Computed values

Ga2AlBP4 (space group Pm, no. 6) | PBE | alloy formation enthalpy from the Pmc21 parent compounds GaBP2 and GaAlP2 64.18 meV per atom